Within vdW-DF-cx, germanium(IV) sulfide [Pa-3, No. 205] is found to have an electronic DOS in a window of about ±0.4 eV centered on the Fermi energy of 0.488 states/eV per atom, an arithmetic mean of the Voigt and Reuss shear moduli of 16.26 GPa, a Hill Young's modulus EH of 45.59 GPa, a structural energy difference relative to the I-42d form of 249.8 meV per atom and a Poisson's ratio from the Hill-averaged bulk and shear moduli of 0.402. Measurements on GeS2 (amorphous) find a shear modulus of 6.06 GPa (glass, listed for glass transition range) and a Young's modulus of 20 GPa.

Within LDA, ordered Hf0.25Zr0.25Ti0.5Si2 [Cm, No. 8] is found to have an electronic DOS in a window of about ±0.4 eV centered on the Fermi energy of 0.277 states/eV per atom.

Within PBEsol+U, GdAu3Al7 [R-3c, No. 167] is found to have an electronic DOS in a window of about ±0.4 eV centered on the Fermi energy of 0.197 states/eV per atom, a DOS spin polarization near EF of -4.13 % and a largest atomic spin magnetic moment of 6.923 Bohr magnetons.

Within PBE, W3N8 [Cmmm] (-1% biaxial strain in the (100) plane) is found to have an electronic DOS in a window of about ±0.4 eV centered on the Fermi energy of 0.764 states/eV per atom, an E_strained − E_unstrained of 3.918 meV per atom and an average in-plane normal stress (+ tensile, − compressive) of -4.954 GPa.

Within PBEsol, Fe3C [Pnma] (remark: doubtful) is found to have an electronic DOS in a window of about ±0.4 eV centered on the Fermi energy of 0.893 states/eV per atom.

Within PBEsol, Al8C3Sn3 [C2/m, No. 12] (at 5 GPa) (remark: doubtful) is found to have an electronic DOS in a window of about ±0.4 eV centered on the Fermi energy of 0.255 states/eV per atom.

Within PBE, Hf3Al3C5 [P63/mmc, No. 194] (+1% biaxial strain in the (0001) plane, other dimensions held) is found to have an electronic DOS in a window of about ±0.4 eV centered on the Fermi energy of 0.085 states/eV per atom and an average in-plane normal stress (+ tensile, − compressive) of 5.241 GPa.

Within r²SCAN, NbNi9Al2 [P4/mmm, No. 123] (+1.5% uniaxial strain along [100]) (remark: doubtful) is found to have an electronic DOS in a window of about ±0.4 eV centered on the Fermi energy of 0.485 states/eV per atom.

V5O12 [C2, No. 5] (on the lattice of Nb5O12) was studied in PBE, where its electronic DOS in a window of about ±0.4 eV centered on the Fermi energy equals 0.222 states/eV per atom, its DOS spin polarization near EF equals 75.92 % and its largest atomic spin magnetic moment equals 0.526 Bohr magnetons.

Nb8N5 [Cmmm, No. 65] was studied in r²SCAN, where its electronic DOS in a window of about ±0.4 eV centered on the Fermi energy equals 0.505 states/eV per atom.

Within PBE, WGeSi [Ibam] (+1.2% uniaxial strain along [010]) is found to have an electronic DOS in a window of about ±0.4 eV centered on the Fermi energy of 0.189 states/eV per atom.

Cd3Sn2CuO6 [P4mm, No. 99] was studied in PBEsol, where its electronic DOS in a window of about ±0.4 eV centered on the Fermi energy equals 0.217 states/eV per atom.

ordered Sn0.5Ge0.5Sb2Te4 [P2/m, No. 10] was studied in PBE, where its electronic DOS in a window of about ±0.4 eV centered on the Fermi energy equals 0.434 states/eV per atom.

SbVS4 [P-6m2, No. 187] (spins ferromagnetic) was studied in r²SCAN, where its electronic DOS in a window of about ±0.4 eV centered on the Fermi energy equals 0.365 states/eV per atom, its DOS spin polarization near EF equals 11.12 % and its largest atomic spin magnetic moment equals 1.098 Bohr magnetons.

GaAl2As3 [Cmcm] (at 8 GPa) was studied in r2SCAN+rVV10, where its electronic DOS in a window of about ±0.4 eV centered on the Fermi energy equals 0.347 states/eV per atom.

Within r²SCAN, lanthanum tetraboride [P4/mbm, No. 127] is found to have an electronic DOS in a window of about ±0.4 eV centered on the Fermi energy of 0.135 states/eV per atom.